When Pr2NpO6 (Pnnm) is calculated with r2SCAN meta-GGA (remark: 4f levels left out), the distance to the convex hull is 15 meV per atom, the crystallographic density Dx is 6.22 g/cm3 and the net magnetic moment excluding 4f moments is 1 μB per formula unit.

When orthorhombic Na₂CuMgBr₅ (sodium copper magnesium bromide) (Cmc2₁, No. 36) is calculated with r2SCAN+rVV10, the electron mass parallel to the a-axis is 0.29 m0, the electron mass parallel to the c-axis is 0.29 m0 and the effective electron mass in the b direction is 0.32 m0.

We ran HSE06 hybrid DFT on monoclinic TaIrTe₄ (tantalum iridium telluride) (Cm, No. 8) and found that its calculated E_gap is 0.00 eV.

We ran r2SCAN meta-GGA on YTiRu2 (P4/mmm) and found that its lightness in the CIE L*a*b* color space is 79, its a* is -4, its colour coordinate b* is 4 and its C* is 6.

When monoclinic Sr₂AcPaN₄ (strontium actinium protactinium nitride) (P2/m, No. 10) is calculated with r2SCAN meta-GGA, the electron effective mass is 0.53 m0.

We ran r2SCAN+rVV10 on monoclinic Ag₅RhBr₁₂ (silver rhodium bromide) (C2/m, No. 12) and found that its DOS at the Fermi level is 0.71 per eV per atom.

When Sm(CN2)Cl (P21/m) is calculated with HSE06 hybrid DFT (remark: 4f levels left out), the calculated E_gap is 4.56 eV.

We ran r2SCAN+rVV10 on hexagonal Ca₂CuZn₂Sb₃ (calcium copper zinc antimonide) (P6₃/mmc, No. 194) and found that its Cu–Sb nearest-neighbor distance is 2.55 Å, its Zn–Sb nearest-neighbor distance is 2.68 Å and its Ca–Sb nearest-neighbor distance is 3.19 Å.